crystal; space group; case; method; remark; result
cyclo[CH2CH2CH2CHCH](ads) on NiSi2(111), Si-terminated; -; -; rev-vdW-DF2; this method missed its lab check on binding energies; "harmonic free energy of adsorption at 10 Pa (200 °C) 0.19 eV; harmonic free energy of adsorption at 10 Pa (300 °C) 0.47 eV; harmonic free energy of adsorption at 10 Pa (400 °C) 0.76 eV"
gas-phase dissociative ionization e⁻ + tmeda → (CH3)2NCHCH2N(CH3)2⁺ + H + 2 e⁻; -; parent molecule: tetramethylethylenediamine; ωB97M-V//ωB97X-D3(BJ); -; thermochemical threshold energy at 0 K 8.88 eV
the Σ51 (551)[1-10] symmetric tilt grain boundary in bcc W; -; -; PBEsol; "not checked against measurements; may depend on the cell's size"; work of separation 5.32 J/m²
cyclo[CH2CH2CH2CHCH] adsorbed on Rh(111); -; -; rev-vdW-DF2; this method missed its lab check on binding energies; "harmonic free energy of adsorption at 10 Pa (200 °C) -0.17 eV; harmonic free energy of adsorption at 10 Pa (300 °C) 0.10 eV; harmonic free energy of adsorption at 10 Pa (400 °C) 0.37 eV"
reaction of [Hf(OH)6]²⁻ with C2H2O4 in water to give [Hf(C2O4)(OH)4]²⁻ plus 2 H2O; -; ligand, in any protonation state: oxalate; DLPNO-CCSD(T)/CBS//B3LYP-D4 plus ωB97M-V/SMD solvation with no outer waters; not checked against measurements, and ωB97M-V/SMD's mean absolute error on binding constants is 8.1 log units; log10 of the equilibrium constant at 25 °C 26.8
gaseous SiH3(CF3); -; name: (trifluoromethyl)silane; ωB97M-V//ωB97X-D3(BJ); the ion is at best metastable; change in the cation's energy on relaxing from the neutral's geometry -1.36 eV
c-In2O3; -; Cu_In, charge +1, spin 3/2, on the In site with 6 O at a mean 2.18 Å, about C1 symmetry, nucleus: In with 5 O at 2.09 to 2.18 Å, 3.49 Å from the atom with the most spin; r2SCAN on HSE06 geometries; "the ground state is unsure; the isotropic part lacks core polarization"; "isotropic ¹¹⁵In hyperfine coupling a -82.2 MHz; axial ¹¹⁵In hyperfine coupling b (A∥ = a + 2b) 0.86 MHz"
diamond cubic Si; Fd-3m; C on Si's site next to a vacancy of Si, net spin 1 μB at charge -1 and 0 μB at charge -2; DD-r2SCAN; the spin is unsure; "transition level above valence band (-1/-2) 1.03 eV; transition level below conduction band (-1/-2) 0.11 eV"
β-Si3N4(0001) with 6.0 NH2/nm² and 6.0 NH/nm²; -; "band of the rock of NH2 bonded to Si (mixed with the bend of NH bonded to two Si; 7 modes per cell) at the reacting site before the step N-MoF5* + N2H4 → N-MoF4(NHNH2)* + HF (earlier: MoF6 binds at N-H and loses F as HF; one surface proton had also moved), A_cell = 1.5 nm²"; rev-vdW-DF2; "such values missed their lab check in r2SCAN+rVV10; less sure, as it couples to atoms that were held"; harmonic wavenumber (intensity-weighted mean) 819 cm-1
amorphous InGaZnO4 (cooled at 270 K/ps); -; "O atom (bonded to 2 In and 1 Ga; 3.85 Å from the defect) at interstitial H (charge -1; as H on metal; nearest metals Zn at 1.7 Å, In at 1.8 Å, Ga at 3.0 Å, Zn at 3.0 Å and Ga at 3.5 Å)"; LAK on r2SCAN geometries; "such values missed their lab check; a learned potential made the glass; usually not the lowest form at this charge"; quadrupole coupling C_Q of ¹⁷O 5.09 MHz
O–Bi pair (neutral atoms, isolated); -; for the lowest-energy unrestricted determinant found; scalar-relativistic r2SCAN; -; "net number of unpaired spins (0.5 Å apart) 3; net number of unpaired spins (0.6 Å apart) 3; net number of unpaired spins (0.7 Å apart) 1; net number of unpaired spins (0.8 Å apart) 1; net number of unpaired spins (0.9 Å apart) 3; net number of unpaired spins (1 Å apart) 3"
an adatom of Au on free-standing monolayer SnO; -; -; HSE06; such sites, shapes and spins missed their lab check; "height of the Au atom above the sheet's outer atomic plane (charge -2) 1.64 Å; Bader charge of the Au atom (charge -2) -0.79 e"
amorphous WO3 slab with a surface OH density of 4.1 per nm², modeling the native oxide on tungsten; -; reaction HfCp(NMe2)3 → Hf(C5H5)(NMe2)2* + NMe2* (HfCp(NMe2)3 = (cyclopentadienyl)tris(dimethylamido)hafnium), slab cell with a surface area of 1.46 nm²; r2SCAN+rVV10; "not checked against measurements; one patch of a glass that a learned potential made"; reaction energy (from the separated reactants to the adsorbed products) -1.78 eV
GaN; -; Ni_Ga, charge -1, spin 1, about C1 symmetry, nucleus: N with 3 Ga at 1.90 to 1.92 Å and 1 Ni at 2.01 Å, 2.01 Å from the atom with the most spin, the lower in isotropic coupling's size of 2 such; DD-PBE0 on HSE06 geometries; -; "isotropic ¹⁴N hyperfine coupling a 6.44 MHz; axial ¹⁴N hyperfine coupling b (A∥ = a + 2b) 1.68 MHz; quadrupole coupling eQVzz/h of ¹⁴N -0.93 MHz; net spin on the atom (in its Voronoi cell) 0.066 electrons"
fluorosilicate glass (SiOF) with 7% F (modelled as Si36F8O68); -; reaction Si-F + NH3 → Si-NH2 + HF of one molecule with one Si-F bond, at one 1.58 Å bond picked for a low product, with the attacked Si bonded to 1 F and 3 O, and the leaving F to 1 Si; rev-vdW-DF2 on r2SCAN+rVV10 geometries; "the same calculation in r2SCAN+rVV10 missed its lab check on reaction energies; the glass is a bond-switching model"; reaction energy (from the free gas and the empty glass, with the by-product removed to the gas, negative if favourable) 0.64 eV
the reaction Cu(CF3C(O)CC(CF3)O)(vtms)* → Cu(vtms)* + CF3C(O)CC(CF3)O* on Cu(111); -; vtms: vinyltrimethylsilane, SiC5H12; harmonic transition-state theory on rev-vdW-DF2; "this method missed its lab check on barriers; a lower minimum than the products' lies just after the saddle; no saddle was found on the path"; log10 of the backward rate constant in s⁻¹ (300 °C, per site at unit coverages) 13.1
reaction Ru(C2H5)Cp(CO)2* → Ru(cyclo[CCHCHCHCH])(C2H5)(CO)2* + H* on Ru(0001) precovered with 7.5 H per nm²; -; lateral cell area: 1.59 nm²; RPBE//rev-vdW-DF2; -; "activation barrier from the adsorbed reactant 0.50 eV; energy of the transition state relative to the gas-phase reactant 0.46 eV; energy of the transition state less that on the clean surface, both relative to the gas 0.31 eV"
NiSi; Pnma; [010](001) slip, 0.93 Å gap between the atomic planes sheared past each other, unit cell with b < a < c; r2SCAN; not checked against measurements; "unstable stacking fault energy (also relaxed sideways) 1478 mJ/m²; fraction of the slip at the energy's maximum (also relaxed sideways) 0.45"
the reaction CH3C(CH2)(CH3)N* → CH3C(CH2)CH3* + N* on N-terminated ε-TaN(10-11); -; -; harmonic transition-state theory on r2SCAN+rVV10//rev-vdW-DF2; the same calculation in rev-vdW-DF2 missed its lab check on barriers; "log10 of the forward rate constant in s⁻¹ (200 °C) 5.6; log10 of the forward rate constant in s⁻¹ (300 °C) 7.0; log10 of the forward rate constant in s⁻¹ (400 °C) 8.0; log10 of the backward rate constant in s⁻¹ (300 °C, per site at unit coverages) 2.1"
amorphous 1:1:2 indium-gallium-zinc oxide; -; "In atom (neighbours O at 2.09, 2.11, 2.16, 2.20 and 2.21 Å; nearest metal In at 3.03 Å; 6.34 Å from the defect) at an O vacancy holding one H (charge 0; as H on metal; the missing O was bonded to 2 Ga and 1 Zn; nearest metals In at 1.9 Å, Zn at 2.2 Å, Ga at 2.7 Å, In at 3.0 Å and Ga at 3.1 Å)"; r2SCAN; "a learned potential made the glass; it may ionize in a larger cell; this form is never the stable one in HSE06"; "net s spin on the atom (in its PAW sphere) 0.002 electrons; net p spin on the atom (in its PAW sphere) 0.000 electrons; net d spin on the atom (in its PAW sphere) 0.000 electrons"
gaseous SeMe(vinyl); -; name: methyl(vinyl)selenium; PBE0-D3(BJ)//ωB97X-D3(BJ); "not checked against measurements; the ion is at best metastable"; "adiabatic electron affinity (the anion is in loosely held pieces) -0.43 eV; anion vertical detachment energy (the anion is in loosely held pieces) 2.15 eV"
second transition state in the aqueous cleavage of the Si-N bond of Si(NHSiH3)(OSiH3)(OH)-NHSiH3 (a cluster model of silicon oxynitride) by H3PO4; -; "3 further explicit waters, etchant at 1 mol/L, associative path; at this point: Si-N breaks"; ωB97M-V/SMD//B3LYP-D4; -; "Si-N Wiberg bond order (bond to the leaving group) 0.16; intrinsic atomic orbital charge on the central Si 1.84 e; intrinsic atomic orbital charge on the leaving N -0.98 e"
gas-phase reaction GeMe3(NH2) → GeMe2(NH2) + Me; -; -; ωB97M-V//PBE0-D3(BJ); -; "bond dissociation enthalpy at 298 K 325.7 kJ/mol; Gibbs energy of reaction at 298 K and 1 bar 279 kJ/mol; Gibbs energy of reaction at 500 K and 1 bar 246 kJ/mol; Gibbs energy of reaction at 700 K and 1 bar 214 kJ/mol"
Al7BN8; Cm; Mg_i, ordered alloy, elemental reference states for all atomic chemical potentials; rev-vdW-DF2 with HSE06 band edges; "a lower state may be missing; not checked against measurements"; "formation energy with Fermi level in mid gap 2.29 eV; most stable charge with Fermi level in mid gap 2 e"
alpha-quartz SiO2; -; Ga_i, in the energetically most favorable arrangement on its migration route; HSE06; "a rival form or path lies close; not checked against measurements"; "relaxation volume (charge +3, Fermi level at the valence band top) -5.5 Å³; relaxation volume (charge +3, Fermi level at the conduction band bottom) 45.0 Å³"
TaCl5 adsorbed on the clean TiN(100) surface; -; molecular adsorption, coverage 0.86 nm⁻²; vdW-DF2; -; shortest bond from adsorbate Ta to surface N 2.17 Å
amorphous In-Ga-Zn oxide (In:Ga:Zn = 10:1:1); -; In atom (bonded to 5 O at 2.07 to 2.20 Å), defect-free, quenched sample 2; r2SCAN; "such values missed their lab check, which had only other elements; a learned potential made the glass"; "quadrupole coupling C_Q of ¹¹⁵In -159 MHz; field-gradient asymmetry η 0.71"
a free-standing (111) film of 5 cation layers cut from polar orthorhombic (Pca21) HfO2; -; polar axis c, with 1 × (OH⁻ added on the positive face and H⁺ added on the negative face) per 45 Å² cell; r2SCAN+rVV10; not checked against measurements; "mean bond length of OH bound to 2 cations (at the polarization's negative face) 2.19 Å; mean Bader charge of OH bound to 2 cations (at the polarization's negative face) -0.70 e"
Cl–Tl pair (neutral atoms, isolated); -; state: lowest found, energy reference: free atoms; scalar-relativistic Hartree-Fock; "not checked against measurements; lacks spin-orbit coupling, which matters here"; "interaction energy (1.6 Å apart) 12.48 eV; interaction energy (1.8 Å apart) 3.492 eV; interaction energy (2 Å apart) -0.671 eV; interaction energy (2.2 Å apart) -2.459 eV"
Fe–Xe pair (neutral atoms, isolated); -; lowest-energy electronic solution found, interaction potential in units of the bare nucleus–nucleus Coulomb energy; scalar-relativistic r2SCAN; not checked against measurements; "screening function (0.7 Å apart) 0.0230; screening function (0.8 Å apart) 0.0163; screening function (0.9 Å apart) 0.0116; screening function (1 Å apart) 0.00803; screening function (1.1 Å apart) 0.00568; screening function (1.2 Å apart) 0.00415"
N–Ar pair (neutral atoms, isolated); -; state: lowest found, energy reference: free atoms; scalar-relativistic r2SCAN; not checked against measurements; "interaction energy (0.8 Å apart) 75.05 eV; interaction energy (0.9 Å apart) 43.68 eV; interaction energy (1 Å apart) 25.90 eV; interaction energy (1.1 Å apart) 15.86 eV; interaction energy (1.2 Å apart) 10.17 eV; interaction energy (1.3 Å apart) 6.938 eV"
the aqueous cleavage of the Si-N bond of Si(OH)F2-NHSiH3 (a cluster model of silicon nitride) by HF with H3O⁺; -; 3 further explicit waters, etchant at 1 mol/L, its parts already together, associative path; ωB97M-V/C-PCM//B3LYP-D4; "this method missed its lab check; in ωB97M-V/SMD it lies below a neighboring minimum, so is no barrier from that side"; Gibbs energy of the second transition state relative to the separated reactants (2 H transfers, 25 °C) 21.2 kJ/mol